compound, theory, remark, energy of reaction with all species adsorbed separately [eV]
cyclo[CCCHCHCHCH](ads) → CCHCHCHCHC(ads) on Rh(111), rev-vdW-DF2, not checked against measurements, -0.56